Relaxed structures from a DFT study of Be on Si's site next to P on C's site in SiC (P63mc)

They can include metastable forms and reference structures, such as a clean host or a free molecule. Learned potentials proposed many of the starting structures, and made any amorphous part.

A periodic cell (BeC199PSi199, charge -1), relaxed in HSE06:
400
Lattice="15.3638 0 0 -7.6819 13.3055 0 0 0 20.1123" pbc="T T T"
Si 3.073 0 -0.001
Si 6.145 0.001 0
Si 9.218 0 -0.002
Si 4.61 2.663 -0.001
Si 7.681 2.662 -0.001
Si 3.073 5.323 0
Si 6.145 5.323 0
Si -4.609 7.984 -0.002
Si -1.536 7.984 -0.001
Si 1.538 7.983 -0.001
Si 4.609 7.983 0
Si 7.682 7.984 0
Si -6.145 10.644 -0.001
Si -3.073 10.645 0
Si 0 10.644 0
Si 3.073 10.644 -0.001
C 3.074 0 1.882
C 6.146 0 1.884
C 9.218 0 1.884
C -1.535 2.662 1.88
C 1.545 2.665 1.87
C 4.611 2.663 1.882
C 7.681 2.662 1.884
C 10.748 2.665 1.872
C 0.007 5.328 1.87
C 3.073 5.323 1.884
C 6.146 5.323 1.885
C 9.217 5.323 1.883
C 12.285 5.328 1.871
C -4.61 7.985 1.883
C -1.536 7.985 1.882
C 1.538 7.985 1.882
C 4.61 7.983 1.885
C 7.682 7.984 1.885
C -6.145 10.643 1.884
C -3.072 10.645 1.884
C 0 10.645 1.884
C 3.073 10.644 1.884
C 6.146 10.643 1.884
C 4.608 13.298 1.872
C 7.684 13.298 1.871
Si 0.021 1.766 2.487
Si 3.075 1.775 2.517
Si 6.144 1.775 2.515
Si 9.216 1.775 2.512
Si 12.277 1.766 2.483
Si 1.536 4.435 2.521
Si 4.608 4.435 2.517
Si 7.681 4.436 2.515
Si 10.755 4.437 2.509
Si -1.533 4.458 2.487
Si -3.072 7.1 2.513
Si 0.002 7.098 2.517
Si 3.072 7.095 2.517
Si 6.145 7.096 2.516
Si 9.219 7.097 2.515
Si -4.608 9.758 2.514
Si -1.536 9.757 2.516
Si 1.536 9.756 2.515
Si 4.609 9.757 2.515
Si 7.683 9.758 2.515
Si -6.143 12.418 2.513
Si -3.073 12.419 2.516
Si 0 12.419 2.515
Si 3.072 12.417 2.512
Si 6.147 12.418 2.509
C 0.027 1.76 4.362
C 3.076 1.774 4.398
C 6.146 1.774 4.403
C 9.216 1.775 4.404
C 12.267 1.761 4.365
C 1.536 4.435 4.405
C 4.609 4.435 4.406
C 7.682 4.436 4.406
C 10.754 4.437 4.402
C -1.536 4.466 4.362
C -3.074 7.1 4.403
C 0.001 7.099 4.398
C 3.073 7.097 4.406
C 6.146 7.097 4.407
C 9.219 7.098 4.406
C -4.607 9.759 4.403
C -1.536 9.758 4.405
C 1.536 9.759 4.403
C 4.609 9.757 4.406
C 7.683 9.757 4.406
C -6.143 12.416 4.404
C -3.072 12.419 4.405
C 0.001 12.419 4.406
C 3.072 12.417 4.404
C 6.146 12.417 4.402
Si -1.532 2.664 4.819
Si 3.073 0.007 5.033
Si 6.145 0.001 5.028
Si 9.218 0 5.028
Si 4.607 2.66 5.033
Si 7.678 2.661 5.028
Si 10.75 2.665 5.023
Si -3.073 5.326 5.025
Si 3.068 5.32 5.036
Si 6.142 5.321 5.03
Si 9.217 5.324 5.029
Si -4.608 7.987 5.027
Si -1.531 7.981 5.033
Si 1.534 7.982 5.033
Si 4.606 7.981 5.03
Si 7.681 7.983 5.029
Si -6.142 10.644 5.028
Si -3.071 10.646 5.029
Si 0 10.644 5.028
Si 3.07 10.641 5.028
Si 6.146 10.643 5.029
Si -7.679 13.304 5.026
Si 4.61 13.3 5.023
Si 1.543 2.67 5.07
Si 0.011 5.324 5.07
C 6.146 -0.001 6.914
C 9.218 0 6.915
C 1.59 2.654 6.914
C 4.628 2.664 6.915
C 7.672 2.661 6.913
C 10.712 2.661 6.914
C 3.077 5.325 6.915
C 6.146 5.324 6.915
C 9.214 5.327 6.916
C -3.097 5.365 6.913
C 0.02 5.372 6.914
C -4.615 7.998 6.912
C -1.541 7.988 6.916
C 1.547 7.999 6.915
C 4.61 7.983 6.915
C 7.682 7.984 6.915
C -6.136 10.633 6.912
C -3.072 10.645 6.914
C -0.001 10.646 6.914
C 3.067 10.636 6.913
C 6.147 10.639 6.916
C -7.657 13.264 6.913
C -4.608 13.299 6.917
C 4.588 13.269 6.914
P -1.397 2.742 6.952
Si 1.542 0.925 7.543
Si 4.606 0.891 7.539
Si 7.678 0.887 7.542
Si 3.064 3.535 7.534
Si 6.141 3.548 7.543
Si 9.189 3.549 7.544
Si -1.501 6.196 7.543
Si 1.52 6.209 7.534
Si 4.602 6.205 7.542
Si 7.677 6.211 7.543
Si 10.744 6.238 7.543
Si -3.068 8.872 7.542
Si 0.002 8.866 7.539
Si 3.07 8.867 7.543
Si 6.144 8.866 7.543
Si 9.219 8.871 7.543
Si -4.605 11.535 7.542
Si -1.537 11.532 7.541
Si 1.534 11.529 7.542
Si 4.595 11.506 7.544
Si 7.701 11.509 7.543
Si 13.833 0.712 7.607
Si 10.752 0.886 7.552
Si 12.142 3.641 7.607
Be 0.267 3.703 7.654
C 1.535 0.889 9.441
C 4.609 0.888 9.435
C 7.681 0.887 9.436
C 10.756 0.888 9.444
C 3.078 3.548 9.435
C 6.145 3.548 9.437
C 9.212 3.548 9.438
C -1.536 6.208 9.441
C 1.538 6.214 9.435
C 4.61 6.21 9.435
C 7.68 6.21 9.436
C 10.751 6.216 9.437
C -3.073 8.871 9.436
C 0 8.871 9.435
C 3.073 8.871 9.437
C 6.145 8.869 9.436
C 9.218 8.871 9.436
C -4.608 11.532 9.436
C -1.536 11.532 9.435
C 1.536 11.531 9.436
C 4.606 11.526 9.438
C 7.685 11.526 9.437
C 13.825 0.859 9.473
C 0.02 3.56 9.485
C 12.265 3.561 9.473
Si -1.502 2.681 10.036
Si 3.066 5.319 10.047
Si 3.068 0.006 10.053
Si 6.142 0.001 10.054
Si 9.216 -0.001 10.057
Si 1.518 2.679 10.05
Si 4.602 2.664 10.053
Si 7.676 2.662 10.058
Si 10.745 2.662 10.076
Si -3.071 5.336 10.069
Si 0.006 5.298 10.05
Si 6.142 5.322 10.054
Si 9.217 5.325 10.056
Si -4.608 7.987 10.057
Si -1.534 7.977 10.053
Si 1.535 7.976 10.053
Si 4.607 7.981 10.054
Si 7.682 7.983 10.056
Si -6.142 10.644 10.057
Si -3.073 10.645 10.055
Si -0.001 10.641 10.054
Si 3.07 10.64 10.058
Si 6.147 10.642 10.056
Si -7.669 13.301 10.069
Si 4.605 13.297 10.076
C 3.075 -0.001 11.944
C 6.146 0 11.943
C 9.217 -0.001 11.945
C 4.611 2.66 11.944
C 7.681 2.66 11.945
C 13.822 2.658 11.942
C 3.072 5.322 11.941
C 6.145 5.322 11.943
C 9.218 5.323 11.944
C -4.609 7.985 11.945
C -1.536 7.986 11.944
C 1.536 7.986 11.944
C 4.609 7.983 11.943
C 7.682 7.984 11.943
C -6.144 10.644 11.945
C -3.072 10.645 11.943
C 0 10.645 11.943
C 3.071 10.644 11.945
C 6.145 10.644 11.944
C 1.546 2.656 11.954
C 10.748 2.659 11.956
C -3.074 5.328 11.953
C 0 5.334 11.954
C -7.678 13.302 11.953
C 4.604 13.302 11.956
Si 0.003 1.78 12.567
Si 3.072 1.775 12.573
Si 6.143 1.774 12.57
Si 9.215 1.773 12.576
Si 12.294 1.776 12.573
Si -1.531 4.435 12.567
Si 1.533 4.434 12.567
Si 4.606 4.435 12.568
Si 7.68 4.435 12.57
Si 10.755 4.437 12.574
Si -3.07 7.099 12.574
Si 0 7.096 12.573
Si 3.07 7.094 12.568
Si 6.144 7.096 12.569
Si 9.219 7.097 12.57
Si -4.608 9.758 12.571
Si -1.536 9.757 12.569
Si 1.535 9.756 12.57
Si 4.608 9.756 12.57
Si 7.683 9.758 12.57
Si -6.142 12.42 12.574
Si -3.073 12.419 12.569
Si -0.002 12.418 12.57
Si 3.069 12.417 12.576
Si 6.147 12.419 12.574
C 0 1.774 14.464
C 3.076 1.772 14.468
C 6.146 1.774 14.464
C 9.216 1.773 14.467
C 12.29 1.774 14.466
C -1.537 4.435 14.464
C 1.537 4.436 14.464
C 4.609 4.435 14.462
C 7.682 4.435 14.463
C 10.754 4.436 14.466
C -3.072 7.099 14.466
C 0 7.101 14.468
C 3.073 7.097 14.462
C 6.146 7.097 14.463
C 9.218 7.097 14.463
C -4.608 9.758 14.464
C -1.536 9.759 14.463
C 1.536 9.758 14.464
C 4.609 9.758 14.463
C 7.682 9.758 14.463
C -6.143 12.418 14.466
C -3.072 12.418 14.463
C -0.001 12.418 14.463
C 3.07 12.418 14.467
C 6.145 12.418 14.466
Si 0.001 0.002 15.082
Si 3.075 0 15.085
Si 6.145 0 15.083
Si 9.216 -0.001 15.085
Si 12.29 0 15.083
Si -1.536 2.662 15.081
Si 1.538 2.662 15.08
Si 4.61 2.661 15.083
Si 7.68 2.661 15.084
Si 10.754 2.661 15.083
Si -3.071 5.323 15.082
Si 0.001 5.323 15.08
Si 3.072 5.322 15.081
Si 6.144 5.322 15.082
Si 9.218 5.323 15.083
Si -4.609 7.984 15.083
Si -1.535 7.985 15.085
Si 1.536 7.984 15.083
Si 4.608 7.983 15.082
Si 7.682 7.983 15.083
Si -6.145 10.645 15.083
Si -3.072 10.645 15.083
Si 0 10.645 15.083
Si 3.072 10.644 15.084
Si 6.145 10.644 15.083
C 0.001 0 16.969
C 3.074 -0.001 16.971
C 6.146 0 16.97
C 9.217 0 16.971
C 12.291 -0.001 16.97
C -1.536 2.661 16.968
C 1.538 2.661 16.968
C 4.611 2.662 16.97
C 7.681 2.662 16.97
C 10.754 2.662 16.97
C -3.073 5.323 16.969
C 0.001 5.323 16.968
C 3.074 5.323 16.968
C 6.146 5.323 16.969
C 9.217 5.323 16.968
C -4.61 7.985 16.969
C -1.537 7.985 16.971
C 1.537 7.985 16.97
C 4.61 7.984 16.969
C 7.682 7.984 16.969
C -6.145 10.644 16.969
C -3.072 10.645 16.97
C 0 10.645 16.97
C 3.073 10.644 16.97
C 6.146 10.643 16.968
Si 1.538 0.888 17.596
Si 4.61 0.888 17.599
Si 7.681 0.888 17.599
Si 10.754 0.887 17.596
Si 13.828 0.888 17.595
Si 0.001 3.549 17.594
Si 3.074 3.55 17.595
Si 6.145 3.549 17.598
Si 9.217 3.549 17.596
Si 12.292 3.549 17.595
Si -1.536 6.21 17.596
Si 1.538 6.21 17.595
Si 4.609 6.21 17.598
Si 7.681 6.21 17.598
Si 10.754 6.21 17.595
Si -3.073 8.871 17.598
Si 0.001 8.871 17.599
Si 3.073 8.87 17.598
Si 6.145 8.87 17.598
Si 9.218 8.871 17.598
Si -4.609 11.532 17.598
Si -1.536 11.532 17.599
Si 1.536 11.531 17.599
Si 4.609 11.53 17.596
Si 7.682 11.531 17.595
C 1.538 0.887 19.486
C 4.61 0.888 19.49
C 7.682 0.888 19.49
C 10.754 0.887 19.487
C 13.828 0.887 19.486
C 0.001 3.549 19.485
C 6.146 3.549 19.489
C 12.291 3.549 19.486
C 3.076 3.55 19.485
C 9.216 3.55 19.486
C -1.536 6.211 19.486
C 1.54 6.211 19.485
C 4.61 6.21 19.49
C 7.681 6.21 19.49
C 10.752 6.211 19.485
C -3.073 8.871 19.489
C 0.001 8.871 19.49
C 3.074 8.871 19.489
C 6.146 8.87 19.49
C 9.218 8.87 19.489
C -4.609 11.531 19.489
C -1.536 11.532 19.49
C 1.537 11.531 19.49
C 4.61 11.529 19.486
C 7.682 11.529 19.485
Si -1.535 2.662 20.105
Si 1.541 2.664 20.105
Si 10.752 2.664 20.103
Si -3.075 5.326 20.103
Si 0.004 5.325 20.105
Si 9.217 5.324 20.11
Si 6.146 10.643 20.11
Si -7.68 13.302 20.103
Si 4.61 13.302 20.103

A periodic cell (BeC199PSi199, charge +1), relaxed in DD-r2SCAN (15.1% exact exchange):
400
Lattice="15.3472 0 0 -7.6736 13.291 0 0 0 20.0951" pbc="T T T"
Si 6.14 0 -0.002
Si 0 10.634 -0.002
C 6.141 0.001 1.884
C 9.21 0.001 1.885
C -1.531 2.661 1.875
C 1.545 2.661 1.864
C 4.607 2.659 1.88
C 7.675 2.659 1.884
C 10.739 2.662 1.874
C 0.007 5.324 1.864
C 3.07 5.317 1.88
C 6.138 5.317 1.884
C 9.207 5.318 1.882
C 12.27 5.325 1.865
C -4.606 7.977 1.881
C -1.535 7.978 1.879
C 1.537 7.977 1.88
C 4.604 7.975 1.884
C 7.673 7.974 1.883
C -6.138 10.631 1.881
C -3.069 10.634 1.882
C 0.001 10.635 1.884
C 3.071 10.634 1.884
C 6.139 10.631 1.882
C -4.602 13.289 1.879
C 4.605 13.286 1.874
C 7.677 13.28 1.865
Si 0.023 1.758 2.462
Si 3.075 1.77 2.501
Si 6.14 1.772 2.508
Si 9.208 1.773 2.508
Si 12.267 1.766 2.474
Si 1.536 4.431 2.498
Si 4.604 4.431 2.508
Si 7.673 4.432 2.509
Si 10.741 4.435 2.501
Si -1.535 4.458 2.462
Si -3.071 7.095 2.503
Si 0.001 7.095 2.501
Si 3.069 7.089 2.508
Si 6.138 7.089 2.51
Si 9.207 7.09 2.509
Si -4.603 9.748 2.508
Si -1.534 9.749 2.509
Si 1.535 9.748 2.508
Si 4.605 9.746 2.509
Si 7.674 9.746 2.509
Si -6.134 12.401 2.503
Si -3.067 12.405 2.509
Si 0.001 12.406 2.511
Si 3.07 12.404 2.508
Si 6.141 12.402 2.501
C 0.03 1.751 4.342
C -1.539 4.468 4.342
C 3.074 1.769 4.391
C 6.14 1.773 4.402
C 9.213 1.776 4.404
C 12.268 1.767 4.373
C 1.532 4.429 4.393
C 4.601 4.43 4.401
C 7.672 4.432 4.402
C 10.742 4.435 4.397
C -3.072 7.095 4.397
C -0.001 7.095 4.391
C 3.067 7.087 4.401
C 6.137 7.088 4.403
C 9.207 7.09 4.402
C -4.602 9.748 4.399
C -1.533 9.749 4.401
C 1.536 9.748 4.402
C 4.604 9.745 4.402
C 7.674 9.745 4.402
C -6.135 12.4 4.397
C -3.067 12.406 4.401
C 0.004 12.408 4.404
C 3.075 12.408 4.404
C 6.142 12.402 4.397
Si -1.51 2.673 4.775
Si 6.14 0.001 5.023
Si 9.212 0.003 5.025
Si 1.54 2.66 5.01
Si 4.602 2.657 5.015
Si 7.672 2.661 5.019
Si 10.744 2.669 5.014
Si 0.003 5.32 5.01
Si 3.066 5.315 5.017
Si 6.135 5.316 5.021
Si 9.203 5.321 5.021
Si 12.269 5.328 5.009
Si -4.607 7.98 5.02
Si -1.535 7.978 5.02
Si 1.532 7.973 5.015
Si 4.602 7.972 5.021
Si 7.671 7.974 5.022
Si -6.136 10.628 5.02
Si -3.068 10.634 5.022
Si 0.001 10.634 5.023
Si 3.07 10.63 5.019
Si 6.14 10.627 5.021
Si -4.602 13.29 5.02
Si 4.614 13.287 5.014
Si 7.679 13.278 5.009
C 6.141 0 6.908
C 9.216 0.005 6.911
C 1.551 2.619 6.881
C 4.595 2.649 6.903
C 7.664 2.655 6.906
C 10.734 2.662 6.908
P -1.334 2.774 6.928
C 3.064 5.313 6.907
C 6.132 5.315 6.908
C 9.201 5.321 6.909
C -3.1 5.366 6.903
C -0.026 5.351 6.881
C -4.613 7.99 6.905
C -1.542 7.984 6.907
C 1.522 7.971 6.903
C 4.599 7.97 6.908
C 7.669 7.973 6.908
C -6.13 10.618 6.905
C -3.067 10.634 6.907
C 0.001 10.636 6.908
C 3.062 10.626 6.906
C 6.139 10.624 6.909
C -7.646 13.241 6.903
C -4.599 13.281 6.907
C 4.603 13.282 6.908
Si 4.603 0.878 7.54
Si 7.673 0.884 7.541
Si 6.131 3.55 7.544
Si 9.184 3.555 7.545
Si 4.603 6.202 7.541
Si 7.664 6.205 7.539
Si 10.718 6.239 7.54
Si -3.075 8.867 7.539
Si -0.008 8.864 7.54
Si 3.07 8.851 7.544
Si 6.136 8.852 7.539
Si 9.204 8.859 7.539
Si -4.602 11.512 7.539
Si -1.535 11.519 7.539
Si 1.532 11.52 7.541
Si 4.601 11.493 7.545
Si 7.692 11.48 7.54
Si 13.851 0.707 7.622
Si 1.542 0.875 7.55
Si 10.746 0.888 7.554
Si 3.066 3.555 7.554
Si 12.142 3.668 7.622
Si -1.541 6.215 7.55
Si 1.543 6.195 7.554
Be 0.358 3.751 7.747
C 1.534 0.88 9.435
C 4.603 0.884 9.428
C 7.674 0.886 9.429
C 10.747 0.889 9.438
C 3.069 3.542 9.432
C 6.135 3.543 9.428
C 9.204 3.545 9.431
C -1.541 6.205 9.435
C 1.532 6.203 9.432
C 4.599 6.2 9.428
C 7.668 6.202 9.428
C 10.736 6.209 9.43
C -3.072 8.862 9.429
C -0.003 8.862 9.428
C 3.067 8.859 9.428
C 6.135 8.857 9.428
C 9.205 8.859 9.428
C -4.605 11.516 9.429
C -1.535 11.519 9.428
C 1.534 11.52 9.429
C 4.603 11.515 9.431
C 7.676 11.511 9.43
C 13.818 0.861 9.469
C 0.023 3.558 9.459
C 12.259 3.562 9.469
Si 9.206 -0.001 10.055
Si -1.51 2.673 10.051
Si 1.526 2.656 10.062
Si 4.603 2.653 10.054
Si 7.669 2.656 10.054
Si 10.73 2.657 10.075
Si -3.075 5.337 10.076
Si -0.007 5.31 10.062
Si 3.065 5.314 10.058
Si 6.135 5.316 10.053
Si 9.203 5.32 10.055
Si -4.607 7.98 10.055
Si -1.537 7.978 10.055
Si 1.529 7.976 10.054
Si 4.601 7.972 10.053
Si 7.671 7.973 10.052
Si -6.136 10.628 10.055
Si -3.07 10.633 10.052
Si -0.002 10.634 10.052
Si 3.065 10.63 10.054
Si 6.139 10.627 10.055
Si -7.659 13.276 10.076
Si -4.603 13.287 10.055
Si -1.535 13.289 10.052
Si 4.596 13.281 10.075
C 6.139 0 11.934
C 9.207 0 11.936
C 1.54 2.652 11.945
C 4.603 2.657 11.934
C 7.672 2.658 11.935
C 10.738 2.657 11.946
C 13.809 2.657 11.934
C -3.073 5.323 11.947
C -0.003 5.324 11.945
C 3.067 5.315 11.936
C 6.136 5.316 11.934
C 9.206 5.317 11.935
C -4.606 7.976 11.936
C -1.537 7.978 11.936
C 1.533 7.975 11.934
C 4.602 7.973 11.934
C 7.672 7.974 11.934
C -6.139 10.631 11.936
C -3.07 10.633 11.934
C -0.001 10.633 11.934
C 3.068 10.632 11.934
C 6.138 10.631 11.935
C -7.67 13.286 11.947
C -4.603 13.289 11.936
C 4.601 13.287 11.946
Si 0.001 1.772 12.568
Si 3.071 1.769 12.569
Si 6.137 1.771 12.564
Si 9.203 1.77 12.57
Si 12.277 1.772 12.569
Si -1.535 4.432 12.568
Si 1.531 4.429 12.566
Si 4.602 4.429 12.564
Si 7.671 4.43 12.564
Si 10.739 4.433 12.57
Si -3.071 7.095 12.571
Si -0.003 7.092 12.569
Si 3.067 7.088 12.564
Si 6.137 7.088 12.564
Si 9.207 7.09 12.565
Si -4.604 9.747 12.565
Si -1.535 9.749 12.565
Si 1.533 9.747 12.564
Si 4.602 9.745 12.564
Si 7.674 9.745 12.564
Si -6.134 12.401 12.571
Si -3.069 12.404 12.565
Si -0.002 12.404 12.564
Si 3.065 12.402 12.57
Si 6.139 12.401 12.57
C -0.001 1.771 14.454
C 3.071 1.77 14.455
C 6.139 1.772 14.452
C 9.206 1.771 14.455
C 12.277 1.772 14.455
C -1.536 4.43 14.454
C 1.534 4.43 14.453
C 4.603 4.43 14.451
C 7.672 4.43 14.452
C 10.741 4.431 14.455
C -3.07 7.091 14.456
C -0.001 7.092 14.455
C 3.068 7.089 14.451
C 6.138 7.088 14.451
C 9.207 7.089 14.452
C -4.604 9.747 14.452
C -1.535 9.748 14.452
C 1.534 9.747 14.452
C 4.603 9.746 14.452
C 7.673 9.746 14.452
C -6.137 12.404 14.456
C -3.068 12.405 14.452
C -0.001 12.405 14.452
C 3.067 12.404 14.455
C 6.138 12.403 14.455
Si 0 -0.001 15.073
Si 3.071 -0.001 15.075
Si 6.139 0 15.073
Si 9.206 -0.001 15.075
Si 12.277 -0.001 15.074
Si -1.535 2.658 15.073
Si 1.536 2.658 15.072
Si 4.605 2.658 15.073
Si 7.672 2.658 15.074
Si 10.741 2.658 15.074
Si -3.07 5.318 15.073
Si 0 5.318 15.072
Si 3.069 5.316 15.071
Si 6.138 5.316 15.072
Si 9.206 5.317 15.073
Si -4.605 7.976 15.074
Si -1.535 7.977 15.075
Si 1.534 7.976 15.073
Si 4.603 7.974 15.072
Si 7.672 7.974 15.073
Si -6.138 10.632 15.074
Si -3.069 10.633 15.073
Si 0 10.633 15.073
Si 3.068 10.632 15.074
Si 6.138 10.631 15.073
C 0 -0.001 16.955
C 3.071 -0.001 16.957
C 6.139 0 16.957
C 9.208 0 16.957
C 12.277 -0.001 16.956
C -1.535 2.658 16.955
C 1.536 2.658 16.954
C 4.606 2.658 16.956
C 7.673 2.658 16.956
C 10.742 2.659 16.956
C -3.07 5.318 16.955
C 0 5.318 16.954
C 3.07 5.317 16.953
C 6.138 5.317 16.956
C 9.206 5.317 16.955
C -4.605 7.976 16.956
C -1.535 7.977 16.957
C 1.535 7.976 16.956
C 4.604 7.975 16.955
C 7.673 7.975 16.956
C -6.138 10.632 16.956
C -3.069 10.633 16.956
C 0 10.634 16.957
C 3.069 10.633 16.956
C 6.138 10.631 16.955
Si 1.536 0.885 17.58
Si 4.605 0.886 17.583
Si 7.673 0.887 17.584
Si 10.742 0.886 17.582
Si 13.813 0.886 17.579
Si 0.001 3.545 17.578
Si 3.072 3.546 17.579
Si 6.139 3.545 17.583
Si 9.207 3.545 17.581
Si 12.277 3.545 17.579
Si -1.535 6.205 17.58
Si 1.537 6.204 17.579
Si 4.604 6.203 17.582
Si 7.672 6.203 17.583
Si 10.741 6.204 17.58
Si -3.07 8.862 17.583
Si 0 8.862 17.583
Si 3.07 8.861 17.583
Si 6.138 8.86 17.583
Si 9.207 8.86 17.583
Si -4.604 11.518 17.583
Si -1.535 11.519 17.584
Si 1.535 11.519 17.584
Si 4.604 11.518 17.581
Si 7.674 11.516 17.58
C 1.536 0.885 19.468
C 4.606 0.886 19.473
C 7.674 0.887 19.475
C 10.743 0.887 19.472
C 13.813 0.885 19.469
C 0.002 3.546 19.467
C 3.074 3.547 19.467
C 6.14 3.545 19.473
C 9.207 3.546 19.471
C 12.277 3.546 19.469
C -1.535 6.205 19.468
C 1.539 6.205 19.467
C 4.605 6.203 19.473
C 7.672 6.203 19.473
C 10.739 6.205 19.468
C -3.07 8.862 19.473
C 0.001 8.862 19.473
C 3.071 8.862 19.473
C 6.139 8.86 19.473
C 9.207 8.86 19.473
C -4.604 11.518 19.473
C -1.534 11.52 19.474
C 1.535 11.52 19.475
C 4.605 11.517 19.471
C 7.674 11.515 19.468
Si 3.071 -0.001 20.089
Si 9.209 0.001 20.093
Si -1.533 2.659 20.079
Si 1.541 2.66 20.078
Si 4.606 2.659 20.09
Si 7.674 2.659 20.092
Si 10.741 2.661 20.083
Si -3.074 5.322 20.079
Si 0.004 5.321 20.078
Si 3.071 5.318 20.089
Si 6.139 5.317 20.093
Si 9.207 5.318 20.09
Si -4.606 7.976 20.09
Si -1.535 7.977 20.089
Si 1.536 7.976 20.09
Si 4.604 7.975 20.093
Si 7.673 7.975 20.093
Si -6.139 10.631 20.09
Si -3.069 10.633 20.092
Si 3.07 10.633 20.092
Si 6.139 10.631 20.09
Si -7.672 13.285 20.079
Si 4.605 13.288 20.083
